Simulation summary

* the reaction Mo(CH3)Cl* → MoCl* + CH3* on Mo(110): RPBE//rev-vdW-DF2 (remark: this method puts whole depositions too far uphill) ΔE of reaction with adsorbates at infinite separation 0.17 eV